ZrMnSn2 (No. 25) (moments aligned ferromagnetically) was studied in GGA-PBE, where its density of states within about 0.4 eV of the Fermi level equals 0.718 states/eV per atom, its spin polarisation near the Fermi level equals -19.02 % and its largest spin moment on one atom equals 3.085 μB.
CdHgTe2 (No. 115) was studied in Stillinger-Weber (force field) (remark: without LO-TO splitting), where its top optical phonon equals 194 cm-1.
A sheet of WTe2 (+1.5% biaxial strain in its plane) was studied in GGA-PBEsol, where its work function equals 4.53 eV.
Within revPBE, GaAlP2 (No. 156) (remark: without LO-TO splitting) is found to have a top optical phonon of 418 cm-1.
sinoite (Si2N2O) (biaxial ε_∥ = -1%, (010) plane) was studied in PET-OMat-S (machine-learned potential), where its energy relative to the unstrained cell equals 2.686 meV/atom and its mean in-plane stress, positive in tension equals -3.400 GPa.
LiPSe2 (No. 9) was studied in PET-MAD-S 1.6 (machine-learned potential), where its bulk modulus equals 21 GPa.
Sr2TiHfO6 (Amm2) (-1% biaxial strain in the (001) plane) was studied in GGA-PBE, where its lattice constant a equals 7.921 Å, its lattice constant b equals 5.708 Å, its lattice constant c equals 5.864 Å, its density equals 6.234 g/cm³, its mean distance to the nearest neighbour equals 2.080 Å and its shortest distance from Sr to its first shell of neighbours equals 2.664 Å.
Within GGA-PBE, SiGe (No. 164) is found to have a lattice constant a of 3.951 Å, a lattice constant c of 6.527 Å, a density of 3.790 g/cm³, a mean distance to the nearest neighbour of 2.422 Å, a shortest distance from Si to its first shell of neighbours of 2.402 Å and a longest distance from Si to its first shell of neighbours of 2.442 Å.
Within MACE-MPA-0 (machine-learned potential), GaAlO3 (No. 155) (constrained to the InAlO3 lattice) is found to have a shear modulus (Hill average) of 57.20 GPa, a Young's modulus (Hill average) of 145.4 GPa, an elastic constant C11 of 212.7 GPa, an elastic constant C12 of 93.63 GPa, an elastic constant C13 of 26.55 GPa and an elastic constant C33 of 236.7 GPa.
Within PBEsol+U, MgNiO2 (No. 166) is found to have a net moment of 0.50 μB/atom.
WGeSiO6 (No. 3) was studied in WC (remark: doubtful: it includes the strain energy of another functional's geometry), where its energy of formation equals -1.97 eV/atom.
Within r²SCAN, Ti2CSn MAX phase (P63/mmc) (+1.6% biaxial strain in the (0001) plane) is found to have a volume of 15.2 Å³/atom.